Calculated properties

Q: What does HSE give for Ba6Mg11F34 (space group P-1)?
A: The theoretical direct band gap is 9.04 eV.

Task: estimate the r2SCAN+rVV10 result for the (010) facet of LiBiO2 (space group Ibam).
Answer: ionization energy 5.12 eV

Task: estimate the r2SCAN+rVV10 result for the (131) facet of BaV2O6 (space group C222).
Answer: E_surf 0.71 J/m²

Task: estimate the r²SCAN result for LiGdCu4 (space group F-43m).
Answer: theoretical bandgap energy 0.00 eV

Task: estimate the HSE result for Cs2KSb2Cl9 (space group P-3m1).
Answer: theoretical direct band gap 2.96 eV

Task: estimate the r²SCAN result for a H interstitial defect in Th4PdAg (space group I422).
Answer: E_bind (single H interstitial) 0.61 eV, change in cell volume induced by one extra hydrogen atom 3.2 Å3 and difference in total cell magnetic moment (with minus without one interstitial H atom) 0.00 μ_B

Task: estimate the r2SCAN+rVV10 result for Sr8AuBi5 (space group I-4).
Answer: formation energy from the elements -1.07 eV per atom

Task: estimate the a learned potential, on slabs that it relaxed and DFT didn't result for Ba3CrO5 (space group I4/mcm).
Answer: weighted surface energy ⟨γ⟩ from the Wulff construction (slabs optimised with an ML potential, not with DFT) 0.86 J/m², relative area of the predominant {hkl} family on the equilibrium crystal shape (ECS), from MLIP-optimized slabs without DFT reoptimization 56 %, flatness of the equilibrium crystal shape from slabs relaxed with a machine-learning potential rather than DFT 1, elongation of the Wulff polyhedron based on surface slabs relaxed by a machine-learned force field instead of DFT 1.14 and sphericity of the equilibrium crystal shape from slabs relaxed with a machine-learning potential rather than DFT 0.934

Task: estimate the a search for surface states (r2SCAN+rVV10) result for Ga2SbP (space group I-42d) (remark: may differ on a face or cut of like energy).
Answer: surface band gap (semilocal DFT) 0.92 eV

Q: What does r²SCAN give for Gd2CuO4 (space group I4/mmm)?
A: The density is 8.22 g/cm^3, the ΔE vs. competing phases is 3 meV atom⁻¹ and the atomization energy per atom is 6.20 eV per atom.

Task: estimate the r²SCAN result for LaAl11 (space group I4_1/amd).
Answer: G-modulus 29 GPa and Young's modulus E 77 GPa

Task: estimate the r2SCAN+rVV10 result for Tl2LaAg2Te4 (space group C2/m).
Answer: magnetic moment 0.00 μB per atom

Q: What does r²SCAN give for the (10-10) surface of Hf2SnC MAX phase (space group P63/mmc)?
A: The workfunction is 3.75 eV.

Q: What does r2SCAN+rVV10 give for NaPtCu (space group P4/nmm)?
A: The formation energy from the elements is 0.12 eV per atom.

Q: What does r²SCAN give for Cu2InBSe4 (space group C2) (spin polarisation off)?
A: The density is 5.78 g/cm^3 and the atomization energy per atom is 3.66 eV per atom.

Task: estimate the the study of a defect (r2SCAN, against HSE06's band edges) result for an Al interstitial defect in Bi2Si2O7 (space group C2/m).
Answer: E_form (mid-gap Fermi level, growth conditions favoring the defect) 1.68 eV and interstitial E_f at EF = Eg/2 (elemental chemical potential) -3.06 eV